Simulation summary

* Au3Cu in Pm-3m: LDA (remark: doubtful) electronic DOS in a window of about ±0.2 eV centered on the Fermi energy 0.312 states/eV per atom